Task: estimate the DFT-PBEsol result for BaZrS3 [P3m1, trigonal].
Answer: a 4.470 Å, c-axis length 7.153 Å, ρ_calc 4.356 g/cm^3, average nearest-neighbor distance 2.659 Å and shortest interatomic distance 2.391 Å